DFT results

crystal  symmetry  case  method  remark  result
NbTi5C6 (niobium titanium carbide)  P2/m  neutral V_C (site 1 of 4), 24-atom cell  LDA  -  density of states within about 0.4 eV of the Fermi level 0.286 states/eV per atom
Au2GeSb(11-20) surface  R-3m  7.9 Å film  SevenNet-0 (machine-learned potential)  -  surface energy 0.18 J/m²
Na3HClF  C2/m  -  HSEsol  -  mean electron effective mass 0.50 electron masses
Tm  -  (001) film, about 8 Å thick, with Y for the outermost Tm  PBEsol  doubtful  net magnetic moment 0.04 μB per atom
Mo3TaS4Te4  Pm  Sb_Te (site 3 of 4), 1 in 8  r²SCAN+rVV10  -  density of states within about 0.4 eV of the Fermi level 0.293 states/eV per atom
RbLaS2 (rubidium lanthanum sulfide)  R-3m  (11-20) face, 4.3 Å film  WC  -  electron affinity 1.34 eV
Y-Ni compound Y2Ni3  Cmce  -  MS0  -  density of states within about 0.2 eV of the Fermi level 0.649 states/eV per atom
K2Na2ThO4 (potassium sodium thorium oxide)  C2/m  (001) face, 7.1 Å film  HSE06  -  surface energy 0.30 J/m²
LaIr4Ge6 (lanthanum iridium germanide)  I-42m  -  PET-OMat-S (machine-learned potential)  -  shear modulus (Hill average) 45.56 GPa; Young's modulus (Hill average) 123.5 GPa; elastic constant C11 250.0 GPa; elastic constant C12 74.13 GPa; elastic constant C13 86.56 GPa; elastic constant C33 285.3 GPa
InCrGaF6  C2  neutral In interstitial, 27-atom cell, from the pure elements  HSE06  -  formation energy 1.64 eV
Li2InGaS4 (lithium indium gallium sulfide)  I-4  -  LDA  -  calculated widest gap near the Fermi level 2.403 eV; calculated gap between filled and empty levels 2.403 eV
Cu8Ge (copper germanide)  I4/mmm  (100) face, 11.4 Å film  PBEsol  doubtful  density of states within about 0.2 eV of the Fermi level 0.298 states/eV per atom